Q: What does HSE give for N on O's site with added F near the interface of amorphous SiO2 on amorphous InGaZnO4 (model 2) (at a depth of 3.5 Å in amorphous InGaZnO4 from interface 1) (remark: one site in one model; includes a wider rearrangement of the stack; not checked against measurements)?
A: The binding energy Eb referenced to an isolated F atom, positive for a bound state, with the defect charge unchanged at +1 is 4.80 eV, the binding energy Eb referenced to an isolated F atom, positive for a bound state, with the defect charge unchanged at 0 is 3.64 eV, the binding energy Eb referenced to an isolated F atom, positive for a bound state, with the defect charge unchanged at -1 is 2.06 eV and the detachment energy of fluorine as a free atom when the Fermi level lies at the conduction band edge of amorphous InGaZnO4 is 3.31 eV.